First-principles data

Within RPBE ΔSCF on r²SCAN+rVV10 geometries, a surface Rh atom (bonded to 9 Rh, and to Cl and Ta of the adsorbate; 0.2 Å above the adsorbate-free surface's top heavy atom; one of 2 alike) beside intact adsorbed TaCl5 on pristine Rh(111) (surface concentration Γ = 1.01 nm⁻²) (remark: its lab check passed, but had no case like this) is found to have a Rh 3d5/2 core-level binding energy (CLBE, Fermi-level reference, aligned to one measured peak) of 307.01 eV and a ΔBE(Rh 3d5/2) vs. the substrate peak of -0.21 eV.